Calculated properties

formula, space group, theory, formation energy [eV per atom]
GaAl2As3, P3m1, r2SCAN+rVV10, -0.6